Computed values

Calculations on an O atom (neighbours Ga at 1.91 Å (which has 4 O), Zn at 2.04 Å (4 O), In at 2.19 Å (5 O), In at 2.40 Å (4 O); 2.81 Å from the defect) at interstitial H (charge -1; as H on metal; nearest metals In at 1.8 Å, Ga at 2.7 Å, Zn at 2.8 Å, Ga at 3.1 Å and In at 3.3 Å) in amorphous InGaZnO4 of low density (4.75 g/cm³) with DFT (r2SCAN) (remark: such values missed their lab check; a learned potential made the glass; usually not the lowest form at this charge) yield a nuclear quadrupole coupling constant C_Q of ¹⁷O of -2.83 MHz and an EFG tensor asymmetry of 0.69.